1. orthorhombic Ga2Se2Te (Immm), on the lattice of Sc2Se2Te: WC density of states within about 0.2 eV of the Fermi energy 0.729 states/eV per atom
2. D019 MoCo3 (P6_3/mmc): GGA-PBEsol density of states within about 0.2 eV of the Fermi energy 0.823 states/eV per atom, spin polarization near EF 0.78 %, largest local spin magnetic moment μ_spin 0.315 μB
3. tetragonal MgHfRh4Zn2 (P4/mmm): HSE density of states within about 0.2 eV of the Fermi energy 0.278 states/eV per atom
4. La3In2Ge (P-3m1): optB88-vdW density of states within about 0.2 eV of the Fermi energy 0.566 states/eV per atom
5. trigonal Pt3Cd2 (P-3m1): r2SCAN+SOC density of states within about 0.2 eV of the Fermi energy 0.550 states/eV per atom
6. tetragonal LaTiPd2 (P4/mmm): GGA-PBEsol density of states within about 0.2 eV of the Fermi energy 0.896 states/eV per atom, mean Fermi speed 3.715 10⁵ m/s, orientationally averaged unscreened plasma frequency 4.822 eV, free-carrier plasma energy in the ab plane 5.327 eV, intraband plasma frequency ωp (E ∥ c) 3.604 eV, direction-averaged ρλ 10.22 10⁻¹⁶ Ω m²
7. tetragonal BaZnGa3 (I-4m2): AM05 density of states within about 0.2 eV of the Fermi energy 0.341 states/eV per atom
8. TiTa4Mo (C2/m), +1.5% uniaxial strain along [100]: r2SCAN+D3(BJ)-ATM+SOC density of states within about 0.2 eV of the Fermi energy 1.224 states/eV per atom, total energy per atom referenced to zero strain 2.139 meV atom⁻¹, uniaxial stress σ (positive in tension) 2.602 GPa
9. cubic ZrIn6 (Fm-3m): AM05 density of states within about 0.2 eV of the Fermi energy 0.515 states/eV per atom
10. cubic AgIn2 (Fm-3m): BEEF-vdW density of states within about 0.2 eV of the Fermi energy 0.407 states/eV per atom, mean Fermi speed 11.70 10⁵ m/s, orientationally averaged unscreened plasma frequency 7.437 eV, direction-averaged ρλ 10.68 10⁻¹⁶ Ω m²
11. trigonal H2Hg2O3 (P-3m1): r²SCAN density of states within about 0.2 eV of the Fermi energy 0.198 states/eV per atom
12. tetragonal Sc4SiSe3 (I4/mmm), -2% uniaxial strain along [100]: HSE density of states within about 0.2 eV of the Fermi energy 0.309 states/eV per atom, total energy per atom referenced to zero strain 5.537 meV atom⁻¹, uniaxial stress σ (positive in tension) -4.546 GPa
13. trigonal ZrSSe (P-3m1), on the lattice of PtSSe: r²SCAN density of states within about 0.2 eV of the Fermi energy 0.125 states/eV per atom
14. cubic Ba2RuZnO6 (Fm-3m), -1% uniaxial strain along [111]: PBEsol+SOC (remark: not the ground state) density of states within about 0.2 eV of the Fermi energy 0.525 states/eV per atom, largest local spin magnetic moment μ_spin 1.176 μB, maximum absolute local orbital moment 0.056 μB
15. cubic Ba3AlO (Pm-3m): r²SCAN density of states within about 0.2 eV of the Fermi energy 0.960 states/eV per atom, orientationally averaged unscreened plasma frequency 3.136 eV, direction-averaged ρλ 16.54 10⁻¹⁶ Ω m²
16. tetragonal CrP (I4_1md), on the lattice of VP: LDA (VWN) density of states within about 0.2 eV of the Fermi energy 1.073 states/eV per atom, mean Fermi speed 2.178 10⁵ m/s, largest local spin magnetic moment μ_spin 0.000 μB
17. cubic WMn2 (Fd-3m): r2SCAN+rVV10 density of states within about 0.2 eV of the Fermi energy 1.112 states/eV per atom
18. hexagonal MgLuZn (P-62m): PBEsol+SOC density of states within about 0.2 eV of the Fermi energy 0.664 states/eV per atom
19. tetragonal Ga2SbS4 (I4/m): SCAN density of states within about 0.2 eV of the Fermi energy 0.652 states/eV per atom
20. tetragonal FeIr2Rh (I-4m2), at 2 GPa: HISS density of states within about 0.2 eV of the Fermi energy 0.400 states/eV per atom, spin polarization near EF 7.67 %, largest local spin magnetic moment μ_spin 3.668 μB
21. cubic Cr8N (Fm-3m): r²SCAN density of states within about 0.2 eV of the Fermi energy 1.354 states/eV per atom
22. TiIrRuCu (Pmmm): SOGGA11 density of states within about 0.2 eV of the Fermi energy 1.086 states/eV per atom, mean Fermi speed 2.940 10⁵ m/s
23. LaCu2Al3 (P6/mmm): optB86b-vdW+U+SOC density of states within about 0.2 eV of the Fermi energy 0.313 states/eV per atom
24. orthorhombic Hf2CuB2 (Cmmm): TPSS density of states within about 0.2 eV of the Fermi energy 0.381 states/eV per atom
25. hexagonal ScHfN2 (P6_3/mmc): r²SCAN density of states within about 0.2 eV of the Fermi energy 0.278 states/eV per atom
26. tetragonal NiAg2Si (I4/mmm): r²SCAN density of states within about 0.2 eV of the Fermi energy 0.406 states/eV per atom, mean Fermi speed 7.104 10⁵ m/s
27. hexagonal SrMgAl4 (P6/mmm), +2% uniaxial strain along [11-20], other dimensions held: HSE density of states within about 0.2 eV of the Fermi energy 0.401 states/eV per atom
28. tetragonal TiPdAu (I4mm): HSE density of states within about 0.2 eV of the Fermi energy 0.336 states/eV per atom, mean Fermi speed 5.259 10⁵ m/s, arithmetic mean of the Voigt and Reuss shear moduli 60.55 GPa, VRH Young's modulus 163.3 GPa, elastic constant C11 216.2 GPa, elastic constant C12 181.8 GPa
29. cubic IrRhCdPb (F-43m): LDA+SOC density of states within about 0.2 eV of the Fermi energy 0.668 states/eV per atom, mean Fermi speed 3.664 10⁵ m/s, elastic constant C11 167.6 GPa, elastic constant C12 186.8 GPa, elastic constant C44 68.69 GPa
30. Co2PtNi (I4/mmm), -1% biaxial strain in the (100) plane: AM05 density of states within about 0.2 eV of the Fermi energy 1.165 states/eV per atom, mean Fermi speed 2.919 10⁵ m/s, spin polarization near EF -70.61 %, largest local spin magnetic moment μ_spin 1.765 μB
31. rhombohedral LaPd2Ga (R-3m), on the lattice of LaPd2Sn: GGA-PBEsol density of states within about 0.2 eV of the Fermi energy 0.553 states/eV per atom, mean Fermi speed 5.424 10⁵ m/s, orientationally averaged unscreened plasma frequency 5.070 eV, free-carrier plasma energy in the ab plane 5.770 eV, intraband plasma frequency ωp (E ∥ c) 3.243 eV, direction-averaged ρλ 12.54 10⁻¹⁶ Ω m²
32. tetragonal WNbSi2 (P4mm): r²SCAN density of states within about 0.2 eV of the Fermi energy 0.387 states/eV per atom, mean Fermi speed 4.423 10⁵ m/s, orientationally averaged unscreened plasma frequency 4.076 eV, free-carrier plasma energy in the ab plane 4.742 eV, intraband plasma frequency ωp (E ∥ c) 2.211 eV, direction-averaged ρλ 16.68 10⁻¹⁶ Ω m²